First-principles data

r2SCAN predicts that an O atom (neighbours Zn at 1.94 Å (which has 4 O), Ga at 1.98 Å (6 O), Zn at 2.07 Å (5 O), Ga at 2.11 Å (5 O); 2.52 Å from the defect) at interstitial H (charge -1; as H on metal; nearest metals Ga at 1.6 Å, Zn at 2.1 Å, Ga at 2.9 Å, Zn at 3.0 Å and Zn at 3.3 Å) in Ga-Zn-O in the amorphous phase (Ga:Zn at. ratio 1:1) (remark: not checked against measurements; a learned potential made the glass; usually not the lowest form at this charge; without the cell's charged background, about 0.2 eV higher per unit of positive charge; with the core hole its sign may differ) has an initial-state ΔBE(O 1s) vs. the O mean in the defect-free film of -0.65 eV and an initial-state O 1s core-level binding energy shift relative to the same atom in the defect-free structure of -0.64 eV. r2SCAN predicts that an O atom (bonded to 4 In; 3.00 Å from the defect) at an O vacancy holding one H (charge +1; as H on metal; the missing O was bonded to 3 In and 1 Zn; nearest metals In at 1.9 Å, In at 2.3 Å, In at 2.3 Å, Zn at 2.7 Å and In at 3.3 Å) in amorphous In-Zn oxide (In:Zn = 2:1) (remark: not checked against measurements; a learned potential made the glass; without the cell's charged background, about 0.2 eV higher per unit of positive charge; with the core hole its sign may differ) has an initial-state ΔBE(O 1s) vs. the O mean in the defect-free film of 0.28 eV and an initial-state O 1s core-level binding energy shift relative to the same atom in the defect-free structure of 0.01 eV.